DFT results

crystal, space group, case, theory, remark, net spin moment of the cell [μB], largest spin moment on one atom [μB]
AlGaP2, R3m, "neutral vacancy on the gallium sublattice (VGa), cell size N_atoms = 28", DFT (LDA), "doubtful: the moment doesn't fit the electron count, so bands are partly filled on this k-mesh", 1.198, 0.154
In2SeS, P6_3mc, "indium-site cadmium (CdIn) (next to 1 In and 3 Se), on 1 of 16 sublattice sites", PBE+D3(BJ), doubtful, 0.216, 0.014
Ge3Si3N8, P-6, "neutral vacancy on the germanium sublattice (VGe), cell size N_atoms = 28", WC, -, 3.947, 0.814
GaAl3O6, Cm, "aluminum-site germanium (GeAl) (site 3 of 3), on 1 of 12 sublattice sites", DFT (r2SCAN), -, 1, 0.168